First-principles data

| Formula | Symmetry | System | Method | Remark | Result |
|---|---|---|---|---|---|
| ZnInGaO4 | R3m | Co on In's site, ordered model, neutral, 1e20 defects/cm³ | PBEsol (partly with r2SCAN force constants) + T-matrix and Boltzmann transport | the same calculation in r2SCAN missed its lab check; the real, disordered material conducts heat much less well | average defect scattering rate of 0.5 THz phonons from the force-constant difference alone 0.0067 ns⁻¹; average defect scattering rate of 1 THz phonons from the force-constant difference alone 0.11 ns⁻¹; average defect scattering rate of 1.5 THz phonons from the force-constant difference alone 0.58 ns⁻¹; average defect scattering rate of 3 THz phonons from the force-constant difference alone 19 ns⁻¹ |
| monoclinic gallium oxide | - | Nb replacing Ga (Nb_Ga), octahedral Ga site, charge +1, 1 unpaired electron, no free-carrier scattering, 1e20 defects/cm³ | PBEsol (partly with r2SCAN force constants) + T-matrix and Boltzmann transport | the same calculation in r2SCAN missed its lab check on dopants that give free carriers; the defect's scattering is probably a little low; leaves out scattering by the defect's spin or reorientation; the longest shear waves are probably too slow | average defect scattering rate of 1 THz phonons from the force-constant difference alone 0.10 ns⁻¹ |